{"formula": "YCrTeO6", "sg": "#163", "xc": "HSE", "calculated Eg (direct) [eV]": 4.68, "calculated SOC-corrected band gap [eV]": 4.53}
{"formula": "Ca4Mg3Zn", "sg": "#123", "xc": "r²SCAN", "interband imaginary permittivity ε″ at 3 eV": 5.4, "interband imaginary permittivity ε″ at 5 eV": 2.3}
{"formula": "Ti4Ni15Sb", "sg": "#123", "xc": "r²SCAN", "shortest Ni–Ni bond length [angstrom]": 2.51, "Ti–Ni nearest-neighbor distance [angstrom]": 2.51, "Ni–Sb nearest-neighbor distance [angstrom]": 2.54}
{"formula": "PbAl2(SeO3)4", "sg": "#1", "xc": "r²SCAN", "atomic volume [Å³/atom]": 13.4}